## Sr5Sn2Bi2 (Cmce)
r2SCAN+rVV10 results
Sn 5s electron count per atom (filled states): 1.7
tin 5s band centre (filled states only, Fermi level at zero): -6.81 eV
Sn 5p electron count per atom (filled states): 3.6
tin 5p band centre (filled states only, Fermi level at zero): -1.41 eV
Bi 6s electron count per atom (filled states): 1.8
bismuth 6s band centre (filled states only, Fermi level at zero): -9.85 eV